Computed values

When neutral Mo on the Nb site (Mo<sub>Nb</sub>) (site 2 of 3) in monoclinic Nb<sub>3</sub>W<sub>3</sub>Mo in Cm, No. 8 (28-atom cell, from the pure elements) is calculated with PET-OMAD-S (machine-learned potential), the formation energy is -0.11 eV. When the (010) facet of monoclinic silver permanganate (AgMnO<sub>4</sub>) in P2<sub>1</sub>/c, No. 14 (4.2 Å film) is calculated with PBEsol, the valence band maximum below the vacuum level is 6.66 eV. We ran LDA on BaCaZn in P4/nmm (remark: doubtful: it includes the strain energy of another functional's geometry) and found that its formation energy per atom is -0.01 eV atom⁻¹. When Au substituting for Cd (site 1 of 3) in Cd3ZnSSe3 in Pm (1 in 12) is calculated with r2SCAN, the cell length a is 6.922 angstrom, the lattice constant b is 4.116 angstrom, the unit cell dimension c is 7.306 angstrom, the mean distance between the dopant and its 4 nearest neighbours is 2.579 angstrom and the ΔV/V (per-atom volumes) is -1.032 %. When Cu4Al4TeSe3S4 in P1 is calculated with r2SCAN (remark: doubtful), the directionally averaged hole effective mass (harmonic mean) is 0.917 mₑ. We ran HSE06 on Ge incorporated on the Al sublattice (Ge<sub>Al</sub>) (site 3 of 3) in monoclinic ScAlN<sub>2</sub> in C2/m, No. 12 (1 in 8) and found that its computed largest E<sub>g</sub> near the Fermi energy is 1.834 eV and its computed occupied-unoccupied gap is 0.000 eV. When the (001) surface of VNbO4 in P2/c (10.0 Å film) is calculated with r2SCAN, the γ<sub>surf</sub> is 1.43 J/m2. When a (001)-oriented monoclinic AuAsTe surface in C2/m, No. 12 (19.7 Å film) is calculated with r2SCAN, the γ<sub>surf</sub> is 0.13 J/m2. We ran LDA on a (101) slab of RhAuIn<sub>4</sub> (about 7 Å thick ({111} on the underlying cubic axes), with Al for the outermost In) and found that its WF is 4.20 eV. We ran r2SCAN on orthorhombic Mn<sub>2</sub>VCo<sub>4</sub>Ga in Amm2, No. 38 (remark: doubtful) and found that its volume is 11.8 Å³ per atom. We ran optPBE-vdW on Ag substituting for Mn (7-fold site) in MnSe in Pmm2 (1 in 12) (remark: doubtful: it includes the strain energy of another functional's geometry) and found that its energy of substitution is 0.61 eV. When the (101) surface of RhCu5 in P4/mmm (10.0 Å film) is calculated with r2SCAN+SOC, the computed bandgap is 0.00 eV. When CaAuGa6 in P4/mmm is calculated with r2SCAN, the cell length a is 4.384 angstrom and the unit cell dimension c is 8.108 angstrom. We ran PBEsol on neutral Pb on the Ti site (Pb<sub>Ti</sub>) in trigonal Ba<sub>3</sub>Ti<sub>2</sub>PbO<sub>9</sub> in P-3m1, No. 164 (30-atom cell) and found that its computed largest E<sub>g</sub> near the Fermi energy is 1.652 eV and its computed occupied-unoccupied gap is 1.652 eV. We ran HSE06 on Ag substituting for Cu in La3CuSnS7 in P63 (1 in 4) (remark: doubtful: it includes the strain energy of another functional's geometry) and found that its energy of substitution is 0.55 eV. We ran r2SCAN on Mn incorporated on the Nb sublattice (Mn<sub>Nb</sub>) in D022 niobium trialuminide (1 in 9) and found that its cell length a is 3.832 angstrom, its unit cell dimension c is 8.523 angstrom, its mean distance between the dopant and its 12 nearest neighbours is 2.786 angstrom and its ΔV/V (per-atom volumes) is -0.727 %. When a (100)-oriented tetragonal Rb<sub>2</sub>CuAuCl<sub>2</sub>Br<sub>4</sub> surface in I4/mmm, No. 139 (14.8 Å film) is calculated with r2SCAN, the γ<sub>surf</sub> is 0.15 J/m2. When Hg incorporated on the Ga sublattice (Hg<sub>Ga</sub>) in cubic Cr<sub>6</sub>GaAs in Pm-3, No. 200 (1 in 4) is calculated with LAK, the density of electronic states g(E) within roughly 0.4 eV on either side of the Fermi level is 0.764 states/eV per atom. We ran LDA on a (010)-oriented monoclinic Mg<sub>6</sub>InGa<sub>5</sub> surface in C2/m, No. 12 (12.9 Å film) (remark: doubtful) and found that its density of electronic states g(E) within roughly 0.2 eV on either side of the Fermi level is 0.401 states/eV per atom. When Ta substituting for La in La2Sn2O7 in Fd-3m (1 in 8) is calculated with r2SCAN+D3(BJ) (remark: doubtful: the moment doesn't fit the electron count, so bands are partly filled on this k-mesh), the net μ<sub>spin</sub> per cell is 1.889 μ_B and the largest local magnetic moment (spin contribution) is 0.449 μ_B. We ran r2SCAN on a (010)-oriented orthorhombic W<sub>3</sub>CrB<sub>4</sub> surface in Imm2, No. 44 (7.7 Å film) (remark: doubtful) and found that its density of electronic states g(E) within roughly 0.2 eV on either side of the Fermi level is 0.490 states/eV per atom, its spin polarization near the Fermi level is 5.57 % and its largest local magnetic moment (spin contribution) is 2.697 μ_B. We ran r2SCAN on a neutral missing Nb atom (v<sub>Nb</sub>) (site 3 of 5) in tetragonal TiNb<sub>14</sub>Al in P4/mmm, No. 123 (32-atom cell) and found that its average displacement of first-nearest-neighbor atoms away from the defect site is -0.120 angstrom and its max. displacement of host atoms is 0.121 angstrom. When a (11-20)-oriented trigonal Cd<sub>2</sub>HgS<sub>3</sub> surface in P3m1, No. 156 (6.2 Å film) is calculated with PBEsol+D3(BJ), the electron affinity is 3.92 eV. When F incorporated on the O sublattice (F<sub>O</sub>) (3-fold site) in orthorhombic SrCu<sub>2</sub>O<sub>3</sub> in Cmmm, No. 65 (8.33% F) is calculated with r2SCAN, the density of electronic states g(E) within roughly 0.4 eV on either side of the Fermi level is 0.300 states/eV per atom. We ran HSE06 on a neutral missing O atom (v<sub>O</sub>) (site 3 of 4) in monoclinic SnZrGe<sub>2</sub>O<sub>7</sub> in C2, No. 5 (33-atom cell) and found that its max. displacement of host atoms is 0.338 angstrom. We ran r2SCAN on Li incorporated on the Pd sublattice (Li<sub>Pd</sub>) in orthorhombic Pd<sub>2</sub>B in Pnnm, No. 58 (1 in 16) and found that its energy of substitution is 0.44 eV. When monoclinic Sc<sub>2</sub>Sb<sub>2</sub>Se<sub>3</sub>S<sub>3</sub> in Pm, No. 6 is calculated with rVV10, the effective mass of electrons is 0.74 mₑ. When a nanosheet of triclinic AlIn<sub>2</sub>Se<sub>3</sub> in P1, No. 1 (1 layer) is calculated with TM, the computed minimum direct energy gap is 2.297 eV. When orthorhombic CaAu<sub>2</sub>Ge<sub>2</sub> in Fmmm, No. 69 is calculated with mBEEF, the density of electronic states g(E) within roughly 0.4 eV on either side of the Fermi level is 0.302 states/eV per atom. When the (0001) surface of CoNi2 in P-3m1 (6.0 Å film) is calculated with PBEsol, the net spin moment is 1.06 μ_B/atom. When a neutral native O interstitial (O<sub>i</sub>) in trigonal Ba<sub>3</sub>FeSn<sub>2</sub>O<sub>9</sub> in P-3m1, No. 164 (30-atom cell) is calculated with HSE06, the net μ<sub>spin</sub> per cell is 8 μ_B. When Sn incorporated on the W sublattice (Sn<sub>W</sub>) (site 1 of 2) in monoclinic tungsten trioxide in P2<sub>1</sub>/c, No. 14 (1 in 8) is calculated with PBEsol (remark: doubtful: the cell isn't fully relaxed), the net μ<sub>spin</sub> per cell is 1.333 μ_B and the largest local magnetic moment (spin contribution) is 0.093 μ_B.